DFT results

compound & symmetry & system & functional & result \\
\hline
SnGeSe2 & - & sheet, +1.6% uniaxial strain in its plane, at right angles to a shortest lattice vector & DFT-PBEsol & ΔE vs. the undeformed cell 0.574 meV atom⁻¹; σ2D (uniaxial, tensile positive) 0.297 N/m \\
hexagonal EuLuCl6 & P-6 & - & DFT-PBEsol & atomic volume 23 Å3/atom \\